Compound  System  Theory  Remark  Result
the reaction SiH3SiHSiH3* → SiH3SiH* + SiH3* on Si/Ti-terminated C54-TiSi2(131) (axes a < b < c)  -  rev-vdW-DF2  the saddle has no imaginary mode on a rigid slab; the barrier may be too low, as DFT didn't follow the whole path  Si-Si distance in the transition state (breaking bond) 2.72 Å; net Bader charge on the adsorbate in the transition state -1.06 e; zero-point correction to the forward barrier -0.01 eV
SiMe3(NHSiMe3) adsorbed on dried amorphous SiO2, with strained, exposed Si and 1.4 free OH per nm²  molecularly adsorbed at 0.69 per nm²  r2SCAN+rVV10  one small patch, and a learned potential made the glass; the surface is metastable, as it has a lower form  shortest bond from adsorbate N to surface Si 1.91 Å; largest change in Si-N bond length on adsorption 0.127 Å; largest change in Si-C bond length on adsorption -0.019 Å; largest change in N-H bond length on adsorption 0.016 Å
bare (111)-oriented iridium surface  C atom (in C6H18HfN3; bonded to 3 H and N; C-N 1.47 Å; one of 5 alike) of the adsorbed product of the step Hf(NMe2)4 → Hf(NMe2)3* + NMe2*, adsorbate coverage of 0.98 per nm²  RPBE ΔSCF on r2SCAN+rVV10 geometries  not checked against measurements; the product may have lower forms  core-level C 1s binding-energy shift (relative to C bonded to 3 H and N in gaseous Hf(NMe2)4, after adding the adsorbate-free surface's work function) -0.28 eV
organosilicate glass (SiCOH) with CH3/Si = 1/3 (Si30C10O55H30 model)  reaction Si-CH3 + HF → Si-F + CH4 of one molecule with one Si-CH3 bond, scissile bond of 1.83 Å chosen to give a low-energy transition structure, attacked Si center bearing 3 O and 1 C, departing C bearing 3 H and 1 Si, angled 109°, 111° and 113° from that bond  r2SCAN+rVV10  this method missed its lab check on reaction energies; the glass is a bond-switching model  free energy of reaction (each gas at 1 bar, with the by-product removed to the gas, 25 °C) -1.45 eV; free energy of reaction (each gas at 1 bar, with the by-product removed to the gas, 400 °C) -1.41 eV; free energy of reaction (each gas at 1 bar, with the by-product removed to the gas, 900 °C) -1.32 eV